Within r2SCAN+rVV10, Sr3Ag4Sn4 (No. 71) is found to have a calculated density of 6.83 g cm⁻³, a cohesive energy E_c of 3.41 eV per atom and a D(E_F) of 0.528 per eV per atom.

V15MoC8 (No. 8) was studied in r2SCAN meta-GGA, where its calculated density equals 6.09 g cm⁻³, its E_hull (compound itself excluded from the hull) equals 25 meV/atom, its cohesive energy E_c equals 6.23 eV per atom and its D(E_F) equals 0.48 per eV per atom.

Within r2SCAN meta-GGA, RhCu7 (Fm-3m) is found to have a calculated density of 9.62 g cm⁻³, an E_hull (compound itself excluded from the hull) of 2 meV/atom, a cohesive energy E_c of 4.09 eV per atom and a D(E_F) of 0.46 per eV per atom.

Zr4O5N2 (No. 108) was studied in r2SCAN+rVV10, where its calculated density equals 6.01 g cm⁻³, its E_hull (compound itself excluded from the hull) equals -4 meV/atom and its cohesive energy E_c equals 7.54 eV per atom.